low-density amorphous structure of InGaZnO4 at 5.53 grams per cubic centimetre, In atom (neighbours O at 2.13, 2.14, 2.18, 2.23, 2.24 and 2.26 Å; nearest metal Ga at 3.04 Å; 4.94 Å from the defect) at an O vacancy (charge +1; the missing O was bonded to 2 In and 1 Ga; nearest metals Ga at 1.8 Å, In at 2.4 Å, In at 3.0 Å, Zn at 3.1 Å and In at 3.4 Å) | HSE06 on r2SCAN geometries (remark: a learned potential made the glass; it may ionize in a larger cell; this form is never the stable one in HSE06) | s-orbital spin population in the atom's PAW sphere: 0.005 electrons | α minus β p-electron population in the atom's PAW sphere: 0.003 electrons | spin-up minus spin-down d occupation in the atom's PAW sphere: 0.001 electrons
non-crystalline Ga2O3, O atom (neighbours Ga at 1.88 Å (which has 5 O), Ga at 1.89 Å (3 O), Ga at 1.95 Å (6 O); 3.36 Å from the defect) at an O vacancy (charge +1; the missing O was bonded to 2 Ga; nearest metals Ga at 1.9 Å, Ga at 2.9 Å, Ga at 3.1 Å, Ga at 3.4 Å and Ga at 3.5 Å) | HSE06 on r2SCAN geometries (remark: a learned potential made the glass; this form is never the stable one in HSE06) | s-orbital spin population in the atom's PAW sphere: 0.006 electrons | α minus β p-electron population in the atom's PAW sphere: 0.067 electrons